Within PBE, ZrHfGe2O8 (C2/m, monoclinic) (under uniaxial strain of +1.5% in the [010] direction) is found to have an effective mass of electrons of 0.33 m0.
brannerite-type V2CdO6 (C2/m, monoclinic) was studied in r2SCAN+rVV10, where its effective mass of electrons equals 1.71 m0.
AlIn2Cu3O6 (C2/m, monoclinic) (at 3 GPa) was studied in AM05, where its effective mass of electrons equals 0.48 m0.
Within revTPSS, gamma-P3N5 (Imm2) (-2.4% biaxial strain in the (001) plane) is found to have an effective mass of electrons of 0.95 m0.
Within LDA, TiSi2C3 (P3m1) (-1.5% biaxial strain in the (0001) plane) is found to have an effective mass of electrons of 1.14 m0.
Within r2SCAN, spinel Rh2MgO4 is found to have an effective mass of electrons of 0.63 m0.
Within PBEsol+D3(BJ), InS (P6_3mc, hexagonal) is found to have an effective mass of electrons of 0.12 m0. Experimentally, InS (orthorhombic, Pnnm) has an electron mass of 0.4 m_e.
Within PBEsol, paraelectric NbLiO3 (R-3c, rhombohedral) (at 1.5 GPa) is found to have an effective mass of electrons of 0.59 m0.
Within PBEsol, ilmenite-type MnGeO3 (R-3) (at 15 GPa) is found to have an effective mass of electrons of 0.35 m0.
Within PBEsol, AlInSc3N5 (I4mm, tetragonal) (+2% (110) biaxial strain) (remark: doubtful: the gap is so narrow that the bands may be inverted) is found to have an effective mass of electrons of 0.24 m0.
ordered ZnCl1.5Br0.5 (P-6m2, hexagonal) was studied in PBE, where its effective mass of electrons equals 0.22 m0.
Within optB86b-vdW, InScO3 (C2/m, monoclinic) (cell parameters taken from GaInO3) is found to have an effective mass of electrons of 0.45 m0.
Within vdW-DF-cx, GeSi2N4 (Pm, monoclinic) (-2% (001) biaxial strain) is found to have an effective mass of electrons of 0.48 m0.
Within LDA, Y2ScInN4 (Cm) (-0.75% uniaxial strain along [100]) is found to have an effective mass of electrons of 0.37 m0.
Within PBE+D3, beta-NaFeO2-type MgSiN2 (-1% (010) biaxial strain) is found to have an effective mass of electrons of 0.35 m0.
Within r2SCAN, SiGeAs2O (P21) is found to have an effective mass of electrons of 0.38 m0.